First-principles data

We ran DD-PBE0 on HSE06 geometries on iron replacing gallium paired with silicon replacing gallium in wurtzite GaN (P63mc) (charge +1, spin 5/2, about C1 symmetry, nucleus: Ga with 4 N at 1.94 to 1.96 Å, 3.2 Å from the atom with the most spin) (remark: the sign means little, as η is near 1) and found that its C_Q(⁶⁹Ga) is 3.20 MHz.